Task: estimate the DFT-r2SCAN result for Hf2Al3C4 (P63/mmc).
Answer: plasma energy (minimum over polarisation directions) 0.73 eV, intermediate-to-maximum principal plasma frequency ratio 1, fraction of incident solar radiation absorbed by a flat surface 58 %, light transmittance τ_v of a layer of thickness 200 nm under daylight illumination 1 %, localized surface plasmon resonance quality factor −ε_1/ε_2 at 555 nm 0.00 and reflectivity at 555 nm 35 %

Task: estimate the DFT-r2SCAN result for LaZrN2 (Fd-3m).
Answer: plasma energy (minimum over polarisation directions) 4.67 eV, intermediate-to-maximum principal plasma frequency ratio 1, fraction of incident solar radiation absorbed by a flat surface 42 %, light transmittance τ_v of a layer of thickness 200 nm under daylight illumination 12 %, localized surface plasmon resonance quality factor −ε_1/ε_2 at 555 nm 0.00 and reflectivity at 555 nm 5 %

Q: What does r2SCAN+rVV10 give for TiAlN₂ (#129)?
A: The plasma energy (minimum over polarisation directions) is 0.54 eV, the intermediate-to-maximum principal plasma frequency ratio is 1, the fraction of incident solar radiation absorbed by a flat surface is 45 %, the light transmittance τ_v of a layer of thickness 10 nm under daylight illumination is 71 %, the localized surface plasmon resonance quality factor −ε_1/ε_2 at 633 nm is 0.00 and the reflectivity at 633 nm is 58 %.

Task: estimate the DFT-PBEsol result for Ir₆La₄O₁₉ (#197) (wavelength: 633, thickness: 10).
Answer: plasma energy (minimum over polarisation directions) 1.50 eV, intermediate-to-maximum principal plasma frequency ratio 0.96, reflectivity at 633 nm 14 %, localized surface plasmon resonance quality factor −ε_1/ε_2 at 633 nm 0.00, perceptual lightness L* 51 and red–green coordinate a* -4

Task: estimate the DFT-r2SCAN result for Cu4SiS5 (I-4).
Answer: plasma energy (minimum over polarisation directions) 2.55 eV, intermediate-to-maximum principal plasma frequency ratio 0.90, fraction of incident solar radiation absorbed by a flat surface 64 %, light transmittance τ_v of a layer of thickness 200 nm under daylight illumination 30 %, localized surface plasmon resonance quality factor −ε_1/ε_2 at 555 nm 0.00 and reflectivity at 555 nm 10 %

Task: estimate the DFT-r2SCAN result for SnAuCa (#216).
Answer: plasma energy (minimum over polarisation directions) 4.54 eV, intermediate-to-maximum principal plasma frequency ratio 1, fraction of incident solar radiation absorbed by a flat surface 50 %, light transmittance τ_v of a layer of thickness 10 nm under daylight illumination 34 %, localized surface plasmon resonance quality factor −ε_1/ε_2 at 633 nm 0.00 and reflectivity at 633 nm 34 %

Q: What does DFT-r2SCAN give for TaSn₃Zn₄N₈ (#8) (wavelength: 633, thickness: 10)?
A: The plasma energy (minimum over polarisation directions) is 1.33 eV, the intermediate-to-maximum principal plasma frequency ratio is 0.77, the width of the transparency window above the lowest plasmon is 0.00 eV, the reflectivity at 633 nm is 14 %, the localized surface plasmon resonance quality factor −ε_1/ε_2 at 633 nm is 0.00 and the perceptual lightness L* is 46.

Q: What does r2SCAN+D4 give for ZrTe₃ (#11)?
A: The plasma energy (minimum over polarisation directions) is 0.67 eV, the intermediate-to-maximum principal plasma frequency ratio is 0.45, the fraction of incident solar radiation absorbed by a flat surface is 58 %, the localized surface plasmon resonance quality factor −ε_1/ε_2 at 633 nm is 0.00, the reflectivity at 633 nm is 39 % and the polarization-dependent reflectance difference (633 nm) is 28 points.

Task: estimate the DFT-r2SCAN result for Sc₂Ca₃S₅ (#166).
Answer: plasma energy (minimum over polarisation directions) 0.19 eV, intermediate-to-maximum principal plasma frequency ratio 1, fraction of incident solar radiation absorbed by a flat surface 61 %, light transmittance τ_v of a layer of thickness 200 nm under daylight illumination 24 %, localized surface plasmon resonance quality factor −ε_1/ε_2 at 555 nm 0.00 and reflectivity at 555 nm 15 %

Q: What does DFT-r2SCAN give for PdCa₉ (#193) (wavelength: 633, thickness: 10)?
A: The plasma energy (minimum over polarisation directions) is 2.10 eV, the intermediate-to-maximum principal plasma frequency ratio is 0.87, the width of the transparency window above the lowest plasmon is 0.00 eV, the reflectivity at 633 nm is 74 %, the localized surface plasmon resonance quality factor −ε_1/ε_2 at 633 nm is 1.81 and the perceptual lightness L* is 88.

Task: estimate the DFT-r2SCAN result for Au₁₅Cu₃₀K₁₄ (#123) (wavelength: 633, thickness: 10).
Answer: plasma energy (minimum over polarisation directions) 0.71 eV, intermediate-to-maximum principal plasma frequency ratio 1, width of the transparency window above the lowest plasmon 0.00 eV, reflectivity at 633 nm 28 %, localized surface plasmon resonance quality factor −ε_1/ε_2 at 633 nm 0.00 and perceptual lightness L* 62

Task: estimate the DFT-r2SCAN result for PtK₄Rb₄ (#87).
Answer: plasma energy (minimum over polarisation directions) 2.02 eV, intermediate-to-maximum principal plasma frequency ratio 0.56, fraction of incident solar radiation absorbed by a flat surface 43 %, light transmittance τ_v of a layer of thickness 200 nm under daylight illumination 2 %, localized surface plasmon resonance quality factor −ε_1/ε_2 at 555 nm 0.55 and reflectivity at 555 nm 35 %

Q: What does DFT-r2SCAN give for Ca2LaAgCu2O6 (P4/mmm)?
A: The plasma energy (minimum over polarisation directions) is 0.13 eV, the intermediate-to-maximum principal plasma frequency ratio is 1, the fraction of incident solar radiation absorbed by a flat surface is 55 %, the light transmittance τ_v of a layer of thickness 10 nm under daylight illumination is 89 %, the localized surface plasmon resonance quality factor −ε_1/ε_2 at 633 nm is 0.00 and the reflectivity at 633 nm is 30 %.

Q: What does r2SCAN+rVV10 give for AlCu₃Li₇Ge₄ (#215)?
A: The plasma energy (minimum over polarisation directions) is 5.58 eV, the intermediate-to-maximum principal plasma frequency ratio is 1, the fraction of incident solar radiation absorbed by a flat surface is 37 %, the light transmittance τ_v of a layer of thickness 10 nm under daylight illumination is 72 %, the localized surface plasmon resonance quality factor −ε_1/ε_2 at 633 nm is 0.76 and the reflectivity at 633 nm is 41 %.

Task: estimate the DFT-r2SCAN result for ordered MgHf₀.₅Zr₁.₅N₃ (#5).
Answer: plasma energy (minimum over polarisation directions) 4.77 eV, intermediate-to-maximum principal plasma frequency ratio 0.93, fraction of incident solar radiation absorbed by a flat surface 51 %, light transmittance τ_v of a layer of thickness 200 nm under daylight illumination 10 %, localized surface plasmon resonance quality factor −ε_1/ε_2 at 555 nm 0.00 and reflectivity at 555 nm 8 %

Task: estimate the r2SCAN+rVV10 result for Zr₄AlS₈ (#216).
Answer: plasma energy (minimum over polarisation directions) 2.40 eV, intermediate-to-maximum principal plasma frequency ratio 1, fraction of incident solar radiation absorbed by a flat surface 69 %, light transmittance τ_v of a layer of thickness 200 nm under daylight illumination 26 %, localized surface plasmon resonance quality factor −ε_1/ε_2 at 555 nm 0.00 and reflectivity at 555 nm 20 %

Task: estimate the DFT-r2SCAN result for Zr₆AlN₈ (#225).
Answer: plasma energy (minimum over polarisation directions) 5.46 eV, intermediate-to-maximum principal plasma frequency ratio 1, fraction of incident solar radiation absorbed by a flat surface 42 %, light transmittance τ_v of a layer of thickness 200 nm under daylight illumination 15 %, localized surface plasmon resonance quality factor −ε_1/ε_2 at 555 nm 0.00 and reflectivity at 555 nm 10 %

Q: What does r2SCAN+rVV10 give for Bi₂Mg₂Na (#12) (wavelength: 633, thickness: 10)?
A: The plasma energy (minimum over polarisation directions) is 0.49 eV, the intermediate-to-maximum principal plasma frequency ratio is 0.12, the width of the transparency window above the lowest plasmon is 0.00 eV, the reflectivity at 633 nm is 51 %, the localized surface plasmon resonance quality factor −ε_1/ε_2 at 633 nm is 0.00 and the perceptual lightness L* is 72.

Q: What does DFT-PBEsol give for Zr₃C₂Cl₂ (#164) (wavelength: 555, thickness: 200)?
A: The plasma energy (minimum over polarisation directions) is 0.06 eV, the intermediate-to-maximum principal plasma frequency ratio is 1, the reflectivity at 555 nm is 16 %, the localized surface plasmon resonance quality factor −ε_1/ε_2 at 555 nm is 0.00, the perceptual lightness L* is 50 and the red–green coordinate a* is 9.

Task: estimate the r2SCAN+rVV10 result for MgHf3S6 (C2/m).
Answer: plasma energy (minimum over polarisation directions) 1.90 eV, intermediate-to-maximum principal plasma frequency ratio 0.99, fraction of incident solar radiation absorbed by a flat surface 62 %, light transmittance τ_v of a layer of thickness 10 nm under daylight illumination 89 %, localized surface plasmon resonance quality factor −ε_1/ε_2 at 633 nm 0.00 and reflectivity at 633 nm 10 %

Task: estimate the DFT-r2SCAN result for NiCaH₃ (#221).
Answer: plasma energy (minimum over polarisation directions) 5.34 eV, intermediate-to-maximum principal plasma frequency ratio 1, fraction of incident solar radiation absorbed by a flat surface 38 %, light transmittance τ_v of a layer of thickness 10 nm under daylight illumination 77 %, localized surface plasmon resonance quality factor −ε_1/ε_2 at 633 nm 0.41 and reflectivity at 633 nm 29 %

Task: estimate the DFT-r2SCAN result for Th₄Pr₃N₇ (#146).
Answer: plasma energy (minimum over polarisation directions) 4.37 eV, intermediate-to-maximum principal plasma frequency ratio 1, fraction of incident solar radiation absorbed by a flat surface 44 %, light transmittance τ_v of a layer of thickness 10 nm under daylight illumination 87 %, localized surface plasmon resonance quality factor −ε_1/ε_2 at 633 nm 0.96 and reflectivity at 633 nm 46 %

Task: estimate the r2SCAN+rVV10 result for Ho₃AsSeS (#12).
Answer: plasma energy (minimum over polarisation directions) 4.59 eV, intermediate-to-maximum principal plasma frequency ratio 0.98, fraction of incident solar radiation absorbed by a flat surface 40 %, light transmittance τ_v of a layer of thickness 10 nm under daylight illumination 86 %, localized surface plasmon resonance quality factor −ε_1/ε_2 at 633 nm 1.22 and reflectivity at 633 nm 52 %

Q: What does r2SCAN+rVV10 give for BiSn₂Na₅ (#123)?
A: The plasma energy (minimum over polarisation directions) is 4.00 eV, the intermediate-to-maximum principal plasma frequency ratio is 1, the fraction of incident solar radiation absorbed by a flat surface is 38 %, the light transmittance τ_v of a layer of thickness 10 nm under daylight illumination is 47 %, the localized surface plasmon resonance quality factor −ε_1/ε_2 at 1550 nm is 1.84 and the reflectivity at 1550 nm is 74 %.

Task: estimate the DFT-r2SCAN result for RaNbO3 (Pm-3m).
Answer: plasma energy (minimum over polarisation directions) 4.55 eV, intermediate-to-maximum principal plasma frequency ratio 1, fraction of incident solar radiation absorbed by a flat surface 40 %, light transmittance τ_v of a layer of thickness 10 nm under daylight illumination 98 %, localized surface plasmon resonance quality factor −ε_1/ε_2 at 633 nm 2.55 and reflectivity at 633 nm 69 %

Task: estimate the DFT-r2SCAN result for TaBa₂O₄ (#139).
Answer: plasma energy (minimum over polarisation directions) 2.44 eV, intermediate-to-maximum principal plasma frequency ratio 1, fraction of incident solar radiation absorbed by a flat surface 57 %, light transmittance τ_v of a layer of thickness 10 nm under daylight illumination 95 %, localized surface plasmon resonance quality factor −ε_1/ε_2 at 633 nm 0.00 and reflectivity at 633 nm 13 %

Q: What does DFT-r2SCAN give for CaTi3N4 (R-3m)?
A: The plasma energy (minimum over polarisation directions) is 3.25 eV, the intermediate-to-maximum principal plasma frequency ratio is 1, the fraction of incident solar radiation absorbed by a flat surface is 48 %, the light transmittance τ_v of a layer of thickness 200 nm under daylight illumination is 3 %, the localized surface plasmon resonance quality factor −ε_1/ε_2 at 555 nm is 0.00 and the reflectivity at 555 nm is 16 %.

Q: What does r2SCAN+rVV10 give for AgTe3 (R-3m) (wavelength: 633, thickness: 10)?
A: The plasma energy (minimum over polarisation directions) is 6.14 eV, the intermediate-to-maximum principal plasma frequency ratio is 0.80, the reflectivity at 633 nm is 88 %, the localized surface plasmon resonance quality factor −ε_1/ε_2 at 633 nm is 2.24, the perceptual lightness L* is 95 and the red–green coordinate a* is 0.00.

Q: What does DFT-r2SCAN give for PtAlSi (F-43m)?
A: The plasma energy (minimum over polarisation directions) is 7.27 eV, the intermediate-to-maximum principal plasma frequency ratio is 1, the fraction of incident solar radiation absorbed by a flat surface is 31 %, the light transmittance τ_v of a layer of thickness 10 nm under daylight illumination is 75 %, the localized surface plasmon resonance quality factor −ε_1/ε_2 at 800 nm is 4.47 and the reflectivity at 800 nm is 90 %.

Q: What does DFT-PBEsol give for SnAuLi₂ (#216) (wavelength: 633, thickness: 10)?
A: The plasma energy (minimum over polarisation directions) is 6.75 eV, the intermediate-to-maximum principal plasma frequency ratio is 1, the width of the transparency window above the lowest plasmon is 0.00 eV, the reflectivity at 633 nm is 66 %, the localized surface plasmon resonance quality factor −ε_1/ε_2 at 633 nm is 1.77 and the perceptual lightness L* is 56.

Task: estimate the DFT-r2SCAN result for DyCa₄O₅ (#166).
Answer: plasma energy (minimum over polarisation directions) 0.18 eV, intermediate-to-maximum principal plasma frequency ratio 1, fraction of incident solar radiation absorbed by a flat surface 57 %, light transmittance τ_v of a layer of thickness 10 nm under daylight illumination 86 %, localized surface plasmon resonance quality factor −ε_1/ε_2 at 633 nm 0.00 and reflectivity at 633 nm 23 %

Q: What does DFT-r2SCAN give for ordered Ta₀.₅Nb₀.₅S₂ (#187)?
A: The plasma energy (minimum over polarisation directions) is 0.41 eV, the intermediate-to-maximum principal plasma frequency ratio is 1, the fraction of incident solar radiation absorbed by a flat surface is 69 %, the light transmittance τ_v of a layer of thickness 10 nm under daylight illumination is 71 %, the localized surface plasmon resonance quality factor −ε_1/ε_2 at 633 nm is 0.00 and the reflectivity at 633 nm is 24 %.